Calculations on Li substituting for Zn (next to 2 Sc, 2 Y and 10 Zn) in YScZn6 (P4/mmm) (1 in 24) with HISS yield a D(E) averaged from about 0.4 eV below to about 0.4 eV above EF of 0.231 states/eV per atom.
With DFT-r2SCAN, we obtain for MoFe3Co (P1) (remark: doubtful) a D(E) averaged from about 0.4 eV below to about 0.4 eV above EF of 0.572 states/eV per atom, a spin polarisation near the Fermi level of -9.61 %, a shear modulus (VRH average) of 94.08 GPa, an aggregate Young's modulus Y (VRH) of 243.8 GPa, a maximum local spin moment of 2.728 μ_B and a Hill-averaged Poisson ratio of 0.296.
Calculations on a neutral H interstitial in Ti2InN (R3m) (28-atom cell) with r²SCAN+SOC yield a D(E) averaged from about 0.4 eV below to about 0.4 eV above EF of 0.478 states/eV per atom.
With HSE12, we obtain for a neutral La-on-Ca antisite in CaLaCo4 (F-43m) (24-atom cell) (remark: doubtful: the run may have ended in a false, metastable or unconverged electronic or spin state) a D(E) averaged from about 0.4 eV below to about 0.4 eV above EF of 0.471 states/eV per atom, a spin polarisation near the Fermi level of -50.14 %, a net spin magnetisation per cell of 18.55 μ_B and a maximum local spin moment of 1.873 μ_B.
With optB88-vdW, we obtain for Pt4S4Se3Te (P3m1) a D(E) averaged from about 0.4 eV below to about 0.4 eV above EF of 0.263 states/eV per atom.
Calculations on a Co(Ru) center in Ru2Al3 (I4/mmm, No. 139) (1 out of 10) with DFT-PBEsol yield a D(E) averaged from about 0.4 eV below to about 0.4 eV above EF of 0.301 states/eV per atom.
With DFT-PBEsol, we obtain for a neutral In(Hf) center (13-fold site) in Hf6PdIn2 (P-62m, No. 189) (calculated in a cell of 27 atoms) a D(E) averaged from about 0.4 eV below to about 0.4 eV above EF of 0.838 states/eV per atom.
With r²SCAN+D3(BJ), we obtain for Nb substituting for Ta (site 3 of 4) in Ta4MoSe10 (Cm) (1 in 12) a D(E) averaged from about 0.4 eV below to about 0.4 eV above EF of 0.526 states/eV per atom.
Calculations on Mg2Hf2Ti (I4/mmm, No. 139) with GAM yield a D(E) averaged from about 0.4 eV below to about 0.4 eV above EF of 0.814 states/eV per atom.
Calculations on a neutral V(Sr) center (17-fold site) in Sr3Ag8In3 (C2/m, No. 12) (calculated in a cell of 28 atoms) with DFT-r2SCAN yield a D(E) averaged from about 0.4 eV below to about 0.4 eV above EF of 0.410 states/eV per atom.
Calculations on Ta4NbW5 (P4/mmm, No. 123) with r²SCAN+SOC yield a D(E) averaged from about 0.4 eV below to about 0.4 eV above EF of 0.749 states/eV per atom.
With r²SCAN+SOC, we obtain for a neutral V(Mg) center in Ca3MgAg2 (P4/mmm, No. 123) (calculated in a cell of 24 atoms) a D(E) averaged from about 0.4 eV below to about 0.4 eV above EF of 0.661 states/eV per atom.
Calculations on Se substituting for Sb (site 3 of 3) in InGa4As2Sb3 (R3m) (1 in 9) with DFT (LDA) yield a D(E) averaged from about 0.4 eV below to about 0.4 eV above EF of 0.143 states/eV per atom.
With GAM, we obtain for a neutral V(La) center (next to 1 Pt, 3 S and 2 Se) in La4PtSeS2 (P2/m, No. 10) (calculated in a cell of 32 atoms) a D(E) averaged from about 0.4 eV below to about 0.4 eV above EF of 1.240 states/eV per atom.
With DFT (LDA), we obtain for AgCu3 (R-3m, No. 166) a D(E) averaged from about 0.4 eV below to about 0.4 eV above EF of 0.291 states/eV per atom.
With DFT-r2SCAN, we obtain for RhPd4Cu5 (P4/mmm, No. 123) a D(E) averaged from about 0.4 eV below to about 0.4 eV above EF of 0.888 states/eV per atom, a spin polarisation near the Fermi level of -21.70 % and a maximum local spin moment of 0.971 μ_B.